Calculated properties

K2PtS2(001) (Immm)/CuInS2(101) (I-42d) / r2SCAN+rVV10 with HSE06 band edges / valence-band edge of K2PtS2 above that of CuInS2: 0.595 eV / conduction-band edge of K2PtS2 above that of CuInS2: 1.81 eV
BaZrO3(100) (Pm-3m)/ZnSnAs2(100) (I-42d), fit 2 / r2SCAN+rVV10 with HSE06 band edges / valence-band edge of BaZrO3 above that of ZnSnAs2: -2.38 eV / conduction-band edge of BaZrO3 above that of ZnSnAs2: 1.65 eV
InSb(110) (F-43m)/AgInO2(01-12) (R-3m), fit 2 / r2SCAN+rVV10 with HSE06 band edges / valence-band edge of InSb above that of AgInO2: 1.65 eV / conduction-band edge of InSb above that of AgInO2: 0.120 eV
GeS(001) (Pnma)/InSe(0001) (P63/mmc) / r2SCAN+rVV10 with HSE06 band edges / valence-band edge of GeS above that of InSe: 0.615 eV / conduction-band edge of GeS above that of InSe: 1.18 eV
Cu2MgSiS4(010) (Pmn21)/CuGaS2(101) (I-42d) / r2SCAN+rVV10 with HSE06 band edges / valence-band edge of Cu2MgSiS4 above that of CuGaS2: -0.276 eV / conduction-band edge of Cu2MgSiS4 above that of CuGaS2: 0.647 eV
CaPdF6(01-12) (R-3)/SrTiO3(110) (Pm-3m) / r2SCAN+rVV10 with HSE06 band edges / valence-band edge of CaPdF6 above that of SrTiO3: -2.65 eV / conduction-band edge of CaPdF6 above that of SrTiO3: -1.55 eV
SiC2N4(111) (Pn-3m)/Sc2O2S(0001) (P63/mmc) / r2SCAN+rVV10 with HSE06 band edges / valence-band edge of SiC2N4 above that of Sc2O2S: -0.600 eV / conduction-band edge of SiC2N4 above that of Sc2O2S: 1.72 eV
SnO(001) (P4/nmm)/ZnS(100) (F-43m) / r2SCAN+rVV10 with HSE06 band edges / valence-band edge of SnO above that of ZnS: 0.961 eV / conduction-band edge of SnO above that of ZnS: -2.20 eV